Simulation summary

## AlH(CH3)2* ⟶ AlH(CH3)* + CH3* on Al/Ni-terminated NiAl(110) with a prior CH3 areal density of 7.5 per nm², 0.94 nm² cell
RPBE//rev-vdW-DF2 results
remark: the layer rearranges into a lower form than its reference; an adsorbed state may be short-lived; the barrier may be far too high, as the path may not begin at the reactant's lowest pose; counts from the reactant's rearranged layer; the top may be too high, as its layer is in a higher form than the reactant's; the reactant is unbound in this method, so this means little
forward barrier Ea,fwd, referenced to the adsorbed reactant: 0.84 eV

## surface reaction MoO2I2_ads → MoO2I_ads + I_ads on Mo(321) with 12.6 × 10¹⁴ cm⁻² of preadsorbed NH, 1.11 nm² cell
r2SCAN+rVV10//rev-vdW-DF2 results
remark: the same calculation in rev-vdW-DF2 missed its lab check on clean surfaces' barriers; it may split as it lands
forward barrier Ea,fwd, referenced to the adsorbed reactant: 0.52 eV

## the reaction HCOOH* → CHOH* + O* on Ru(0001) precovered with 2.9 CH2CHCH2 per nm², 1.02 nm² cell
RPBE//rev-vdW-DF2 results
forward barrier Ea,fwd, referenced to the adsorbed reactant: 1.02 eV
ΔEa,app (covered − clean), with gas-phase reference states: 0.34 eV

## OOH(a) → O2(a) + H(a) on the Pt(111) facet
r2SCAN+rVV10//rev-vdW-DF2 results
remark: the same calculation in rev-vdW-DF2 missed its lab check
forward barrier Ea,fwd, referenced to the adsorbed reactant: 0.57 eV

## the reaction MoO2Br2* → MoOBr2* + O* on Si-terminated Mo3Si(110) precovered with 14.8 H per nm², 1.35 nm² cell
r2SCAN+rVV10//rev-vdW-DF2 results
remark: the same calculation in rev-vdW-DF2 missed its lab check on clean surfaces' barriers; the layer rearranges into a higher form than its reference, and a lower one may exist; the barrier may be too high, as the path starts above the reactants' lowest state
forward barrier Ea,fwd, referenced to the adsorbed reactant: 1.38 eV

## CH2CHCH2(a) → CH2CHCH(a) + H(a) on the Ir(100) facet
RPBE//rev-vdW-DF2 results
forward barrier Ea,fwd, referenced to the adsorbed reactant: 0.38 eV

## the reaction SiN(C(CH3)(NCH3))(CH3)* → Me-amd* + Si* on Co/Si-terminated CoSi2(110), Me-amd: N,N'-dimethylacetamidinate
optB88-vdW//rev-vdW-DF2 results
remark: the same calculation in rev-vdW-DF2 missed its lab check
forward barrier Ea,fwd, referenced to the adsorbed reactant: 0.57 eV

## the reaction CH2CH2NCH2* → CH2CHNCH2* + H* on Al-terminated Ni2Al3(10-11)
r2SCAN+rVV10//rev-vdW-DF2 results
remark: the same calculation in rev-vdW-DF2 missed its lab check
forward barrier Ea,fwd, referenced to the adsorbed reactant: 0.41 eV

## reaction Al(Me-amd)I2* → AlI2* + Me-amd* on Al/Cu-terminated η2-CuAl(001) (axes b < c < a), Me-amd: N,N'-dimethylacetamidinate
optB88-vdW//rev-vdW-DF2 results
remark: the same calculation in rev-vdW-DF2 missed its lab check
forward barrier Ea,fwd, referenced to the adsorbed reactant: 0.64 eV
transition-state level on the energy profile, with the gas-phase reactant as zero: -2.29 eV

## reaction Ti(cyclo[CCHCHCHCH])Cl3* → TiCl3* + cyclo[CCHCHCHCH]* on Si-terminated C49-TiSi2(021) (axes a < c < b)
rev-vdW-DF2 results
remark: this method missed its lab check; the saddle has no imaginary mode on a rigid slab; a much lower path may exist; DFT didn't follow the whole path
forward barrier Ea,fwd, referenced to the adsorbed reactant: 1.20 eV

## reaction Al(CH3)2F* → Al(CH3)F* + CH3* on Al-terminated D0₂₃-ZrAl3(110)
RPBE//rev-vdW-DF2 results
forward barrier Ea,fwd, referenced to the adsorbed reactant: 0.00 eV
transition-state level on the energy profile, with the gas-phase reactant as zero: -0.78 eV

## decomposition of Co(CO)4* to Co(CO)3* + CO* on N(CH3)2-covered Co/Si-terminated CoSi(100) at 2.6 N(CH3)2/nm², 1.17 nm² cell
rev-vdW-DF2 results
remark: this method missed its lab check on clean surfaces' barriers; an adsorbed state may be short-lived; it may split as it lands; the barrier may be too high, as the path starts above the reactants' lowest state; the saddle is mainly another motion than the bond's breaking
forward barrier Ea,fwd, referenced to the adsorbed reactant: 0.46 eV